DFT results

With transition-state theory on r2SCAN+rVV10, we obtain for a single cobalt adatom at the B-type step edge, with its triangular microfacet, on magnesium (0001) (remark: this method missed its lab check on barriers; the search for paths was incomplete; the adatom is metastable, as it's lower once it enters or rearranges the surface; a saddle lies slightly off the traced path) a rate per path of hopping along the step's foot (25 °C) of 7.5e+07 s⁻¹, a rate per path of hopping along the step's foot (100 °C) of 5.7e+08 s⁻¹, a rate per path of hopping along the step's foot (250 °C) of 5.7e+09 s⁻¹ and a rate per path of hopping along the step's foot (400 °C) of 2e+10 s⁻¹.
Calculations on a single tin adatom at the B-type step edge, with its triangular microfacet, on hafnium (0001) with transition-state theory on PBEsol (remark: the same calculation in r2SCAN+rVV10 missed its lab check on barriers) yield a rate per path of hopping along the step's foot (25 °C) of 4.2e+07 s⁻¹, a rate per path of hopping along the step's foot (100 °C) of 3.5e+08 s⁻¹, a rate per path of hopping along the step's foot (250 °C) of 4e+09 s⁻¹ and a rate per path of hopping along the step's foot (400 °C) of 1.5e+10 s⁻¹.
Calculations on a single Au adatom at a B step (with a triangular microfacet) of Re(0001) with transition-state theory on r2SCAN+rVV10 (remark: this method missed its lab check on barriers) yield a rate per path of hopping along the step's foot (25 °C) of 1700 s⁻¹, a rate per path of hopping along the step's foot (100 °C) of 100000 s⁻¹, a rate per path of hopping along the step's foot (250 °C) of 1.1e+07 s⁻¹ and a rate per path of hopping along the step's foot (400 °C) of 1.4e+08 s⁻¹.
With transition-state theory on PBEsol with r2SCAN+rVV10's prefactor, we obtain for Ti adatom at a close-packed Ag(100) step (remark: the same calculation in r2SCAN+rVV10 missed its lab check on barriers; the adatom is metastable, as it's lower once it enters or rearranges the surface) a rate per path of hopping along the step's foot (25 °C) of 580000 s⁻¹, a rate per path of hopping along the step's foot (100 °C) of 1.3e+07 s⁻¹, a rate per path of hopping along the step's foot (250 °C) of 4.5e+08 s⁻¹ and a rate per path of hopping along the step's foot (400 °C) of 3.2e+09 s⁻¹.
Calculations on a single Pd adatom at an A step (with a square microfacet) of Os(0001) with transition-state theory on r2SCAN+rVV10 (remark: this method missed its lab check on barriers) yield a rate per path of hopping along the step's foot (25 °C) of 3.9 s⁻¹, a rate per path of hopping along the step's foot (100 °C) of 1100 s⁻¹, a rate per path of hopping along the step's foot (250 °C) of 650000 s⁻¹ and a rate per path of hopping along the step's foot (400 °C) of 2.2e+07 s⁻¹.
With transition-state theory on RPBE with r2SCAN+rVV10's prefactor, we obtain for a single Ni adatom at a close-packed step of Cu(100) (remark: the same calculation in r2SCAN+rVV10 missed its lab check on barriers) a rate per path of hopping along the step's foot (25 °C) of 410000 s⁻¹, a rate per path of hopping along the step's foot (100 °C) of 1.1e+07 s⁻¹, a rate per path of hopping along the step's foot (250 °C) of 4.7e+08 s⁻¹ and a rate per path of hopping along the step's foot (400 °C) of 3.8e+09 s⁻¹.
Calculations on a single Al adatom at an A step (with a square microfacet) of Rh(111) with transition-state theory on PBEsol (remark: the same calculation in r2SCAN+rVV10 missed its lab check on barriers) yield a rate per path of hopping along the step's foot (25 °C) of 450 s⁻¹, a rate per path of hopping along the step's foot (100 °C) of 50000 s⁻¹, a rate per path of hopping along the step's foot (250 °C) of 1.1e+07 s⁻¹ and a rate per path of hopping along the step's foot (400 °C) of 2.1e+08 s⁻¹.
With transition-state theory on r2SCAN+rVV10 with RPBE's prefactor, we obtain for a single In adatom at a close-packed step of fcc Co(100) (remark: this method missed its lab check on barriers) a rate per path of hopping along the step's foot (25 °C) of 1.9e+09 s⁻¹, a rate per path of hopping along the step's foot (100 °C) of 7.2e+09 s⁻¹ and a rate per path of hopping along the step's foot (250 °C) of 3.3e+10 s⁻¹.